First-principles data

rock-salt silver monochloride [Fm-3m, cubic], Pb on the Ag site (PbAg), 1-in-16 replacement by DFT-PBEsol (remark: doubtful: it includes the strain energy of another functional's geometry) → substitution energy E_sub -0.03 eV
trigonal GaAl5P3As3 [P3m1, trigonal], Pb on the Al site (PbAl) (site 3 of 5), 1-in-20 replacement by PET-OMat-S (machine-learned potential) → substitution energy E_sub 1.99 eV
hexagonal BaAl2P2 [P63/mmc, hexagonal], Ge on the P site (GeP), 1-in-12 replacement by DFT-PBE → substitution energy E_sub 1.51 eV
NbMoS4 [P-6m2], Ta substituting for Nb, 1 in 4 by SevenNet-0 (machine-learned potential) (remark: doubtful: it includes the strain energy of another functional's geometry) → substitution energy E_sub -0.18 eV
cubic perovskite potassium trifluoromanganate, Al on the Mn site (AlMn), 1-in-8 replacement by DFT-r2SCAN (remark: doubtful: it includes the strain energy of another functional's geometry) → substitution energy E_sub 0.09 eV
trigonal Cd3Mg3SSe5 [P3m1, trigonal], Cl on the Se site (ClSe) (site 2 of 5), 1-in-20 replacement by PET-OMat-S (machine-learned potential) → substitution energy E_sub -0.10 eV
monoclinic In6Ga2PAs7 [Pm, monoclinic], Si on the Ga site (SiGa) (next to 3 As and 1 P), 1-in-4 replacement by r2SCAN+rVV10 (remark: doubtful) → substitution energy E_sub 1.34 eV
C15 TaV2 [Fd-3m], W substituting for Ta, 1 in 8 by DFT-PBE (remark: doubtful: it includes the strain energy of another functional's geometry) → substitution energy E_sub -0.05 eV